crystal, system, theory, remark, result
surface-hydroxylated α-Al2O3(0001) with bridge-bonded OH at an areal density of 15.3 nm⁻², "band of the Al-O stretch of OH bonded to two Al (one mode per cell) at the reacting site after the step O-H* + RuCp2 → O-Ru(C5H5)* + CpH, 1.4 nm² cell", DFT-PBEsol, "such values missed their lab check in r2SCAN+rVV10; the product may have lower forms; less sure, as it couples to atoms that were held", harmonic frequency ω 612 1/cm
sinoite (Si2N2O), "B–O defect pair (B_Si–O_N), charge +1, spin 1/2, about C1 symmetry, nucleus: O with 2 Si at 1.61 to 1.66 Å, 2.73 Å from the atom with the most spin", DFT-HSE06, -, ¹⁷O hyperfine coupling (Axx + Ayy + Azz)/3 -8.64 MHz; A_dip(¹⁷O) (A∥ = A_iso + 2A_dip) -3.98 MHz; ¹⁷O CQ -5.53 MHz; asymmetry parameter η 0.19; Voronoi spin population of the atom 0.020 electrons; s contribution to the site's PAW-sphere spin magnetisation 0.001 electrons
reaction Ni(iPr-amd)2* + H* → Ni(iPr-amd)* + HiPr-amd* on Al-terminated NiAl(100), "HiPr-amd: N,N'-diisopropylacetamidine, iPr-amd: N,N'-diisopropylacetamidinate", optB88-vdW//rev-vdW-DF2, "this method puts whole depositions too far uphill; an adsorbed state has a lower form, perhaps behind a barrier", reaction energy for separately adsorbed reactants and products -5.19 eV
hexagonal La2O3, "Y–H defect pair (Y_La–H_i), charge 0, spin 1/2, about Cs symmetry, nucleus: O with 4 La at 2.36 to 2.43 Å and 1 H at 2.46 Å, 2.46 Å from the atom with the most spin, mean of 2 alike", PBEsol on HSE06 geometries, this charge is never the stable one, ¹⁷O hyperfine coupling (Axx + Ayy + Azz)/3 -8.31 MHz; A_dip(¹⁷O) (A∥ = A_iso + 2A_dip) -11.0 MHz; ¹⁷O CQ -0.54 MHz; Voronoi spin population of the atom 0.068 electrons
"bare NiSi(010), in the setting Pnma, whose b is the shortest axis", "Cl atom (bonded to Si of the surface) of reacted NbCl5 (split into Cl3Nb (on Ni and Si), Cl (on Si) and Cl (on Ni and Si)), coverage 0.89 per nm²", PBEsol ΔSCF on r2SCAN+rVV10 geometries, "its lab check passed, but had no case like this; the thin slab distorts; the surface is metastable, as it has a lower form; other products may be lower", BE(Cl 2p3/2) relative to the Fermi edge with single-line experimental calibration 198.38 eV
amorphous HfO2 with 6.7 OH groups/nm², "Si atom (bonded to 4 I, and to 2 O of the surface) of intact adsorbed SiI4, coverage 0.84 per nm²", r2SCAN on r2SCAN+rVV10 geometries, "one small patch, and a learned potential made the glass; at best metastable, as a reacted form is lower", "ground-state Bader charge of Si 2.21 e; atoms-in-molecules (AIM) charge on Si with the core vacancy present and its charge counted 1.45 e; number of electrons gained by the adsorbate on core-hole formation from Bader analysis, which overestimates the charge transfer 0.36"
HCOOH* → HCOO* + H* on Ru(0001) at a DMPD precoverage of 1.3 nm⁻², "1.59 nm² cell, dmpd: 2,4-dimethylpentadienyl", optB88-vdW//rev-vdW-DF2, the same calculation in rev-vdW-DF2 missed its lab check on clean surfaces' barriers; the clean surface's cell may differ in width, difference in gas-referenced transition-state energy between the covered and clean surfaces (covered − clean) -0.17 eV
amorphous In-Zn oxide (In:Zn = 1:1), "O atom (bonded to 2 In and 2 Zn; 3.47 Å from the defect) at interstitial H (charge +1; as a hydroxyl; nearest metals Zn at 2.5 Å, Zn at 2.5 Å, Zn at 2.5 Å, In at 2.7 Å and In at 2.8 Å)", DFT-r2SCAN, "not checked against measurements; a learned potential made the glass; includes a lasting rearrangement of the glass; without the cell's charged background, about 0.2 eV higher per unit of positive charge; with the core hole its sign may differ", O 1s BE shift (initial state only) vs. mean O BE of the defect-free film 0.47 eV; initial-state ΔBE(O 1s) vs. the same atom without the defect 0.09 eV